Simulation summary

Task: estimate the r2SCAN meta-GGA result for the (100) surface of GeS2 [Fdd2] (6.4 Å film).
Answer: ionisation energy 5.80 eV

Q: What does HSE06 hybrid DFT give for Cs4CrSe2S2 [C2]?
A: The calculated bandgap energy is 2.12 eV.

Q: What does optB88-vdW give for Sr₂NiSbO₆ [Fm3̄m]?
A: The density of electronic states g(E) within roughly 0.4 eV on either side of the Fermi level is 0.334 states/eV per atom.

Q: What does HSE06 hybrid DFT give for a neutral gallium-on-indium antisite (Ga_In) (site 1 of 2) in In₂GaAl₃Sb₆ [Pm] (24 atoms/cell)?
A: The calculated largest energy gap near the Fermi level is 0.968 eV and the calculated electronic gap between occupied and empty levels is 0.968 eV.

Q: What does PBEsol+D3(BJ) give for a two-dimensional structure of InGa₂TeSe₂ [Cm] (1L nanosheet) (remark: doubtful: it includes the strain energy of another functional's geometry)?
A: The E_form is -0.28 eV per atom.

Q: What does HSE06 hybrid DFT give for Mg₂CdZnTe₄ [Pmm2]?
A: The calculated largest energy gap near the Fermi level is 2.362 eV and the calculated electronic gap between occupied and empty levels is 2.362 eV.

Q: What does WC give for Ta₅VMo₄ [P4/mmm]?
A: The density of electronic states g(E) within roughly 0.2 eV on either side of the Fermi level is 0.889 states/eV per atom.

Q: What does HISS+SOC give for the (0001) face of Au₂Ga₂Sb [P6₃/mmc] (12.8 Å thick film)?
A: The density of electronic states g(E) within roughly 0.2 eV on either side of the Fermi level is 0.264 states/eV per atom.

Q: What does HISS give for the (101) face of Ti₂Ge [I4/mcm] (11.7 Å thick film)?
A: The calculated bandgap energy is 0.00 eV.

Q: What does r2SCAN meta-GGA give for a neutral Rb vacancy in Rb2NaVF6 [Fm-3m] (30-atom cell, from the pure elements) (remark: doubtful: it includes the strain energy of another functional's geometry)?
A: The formation energy is 2.91 eV.

Task: estimate the r2SCAN meta-GGA result for a sulfur-for-phosphorus substitution (S_P) (site 4 of 6) in β-OsP₄ (substitution level 1/36).
Answer: unit cell dimension a 4.740 Å, unit-cell parameter b 7.164 Å, c 7.608 Å, average distance from the impurity site to the 4 nearest atoms 2.364 Å and volume change per atom 0.334 %

Task: estimate the r2SCAN meta-GGA result for the (112̄0) face of PtNiAgAl₃ [P3m1] (8.6 Å thick film).
Answer: work function Φ 4.42 eV

Q: What does TASK give for the (001) surface of BaSnF6 [Fm-3m] (13.6 Å film)?
A: The conduction band minimum below the vacuum level is 1.46 eV.

Task: estimate the DFT (PBEsol) result for the (101) face of Mg₂NbPd₃ [P4/mmm] (5.6 Å thick film).
Answer: work function Φ 3.89 eV

Task: estimate the AM05 result for a potassium-for-barium substitution (K_Ba) in BaMgSnAs₂ [Cc] (substitution level 1/6).
Answer: density of electronic states g(E) within roughly 0.4 eV on either side of the Fermi level 0.135 states/eV per atom

Task: estimate the r2SCAN meta-GGA result for a bismuth-for-vanadium substitution (Bi_V) in MgV₂O₄ [I4₁/amd] (substitution level 1/8).
Answer: density of electronic states g(E) within roughly 0.4 eV on either side of the Fermi level 0.176 states/eV per atom, degree of spin polarisation around EF 19.07 %, net spin magnetisation per cell 2 μ_B and largest on-site spin moment 1.588 μ_B

Task: estimate the DFT (PBEsol) result for Mg substituting for Zn in Ag3Zn2Al6 [R-3m] (1 in 8).
Answer: density of electronic states g(E) within roughly 0.4 eV on either side of the Fermi level 0.336 states/eV per atom

Q: What does r2SCAN+D3(BJ)-ATM give for a neutral aluminum-on-gallium antisite (Al_Ga) (site 5 of 6) in InGa₆AlP₈ [P1] (32 atoms/cell)?
A: The calculated largest energy gap near the Fermi level is 0.873 eV and the calculated electronic gap between occupied and empty levels is 0.873 eV.

Task: estimate the r2SCAN meta-GGA result for MgZn₄S₄Te [R3m].
Answer: hole effective mass (harmonic mean over directions) 0.330 m_0

Task: estimate the rev-vdW-DF2 result for a hafnium-for-niobium substitution (Hf_Nb) in TiNbAl₂ [P4/mmm] (substitution level 1/8) (remark: doubtful: it includes the strain energy of another functional's geometry).
Answer: ΔE_sub 0.01 eV

Q: What does DFT (PBEsol) give for a neutral hydrogen interstitial (Hᵢ) in ScIrAu₂ [P4/mmm] (32 atoms/cell)?
A: The density of electronic states g(E) within roughly 0.4 eV on either side of the Fermi level is 0.205 states/eV per atom.

Q: What does r2SCAN meta-GGA give for the (101̄0) face of In₂Ga₄As₃Sb₃ [P31m] (19.1 Å thick film)?
A: The conduction band minimum below the vacuum level is 4.14 eV.

Q: What does HSE06 hybrid DFT give for a two-dimensional structure of Hf₃TiS₄Se₄?
A: The conduction band minimum below the vacuum level is 5.12 eV.

Task: estimate the HSE06 hybrid DFT result for a niobium-for-vanadium substitution (Nb_V) (next to 8 Pd and 4 V) in V₃Pd₅ [Cmmm] (substitution level 1/12) (remark: doubtful: it includes the strain energy of another functional's geometry).
Answer: ΔE_sub -0.15 eV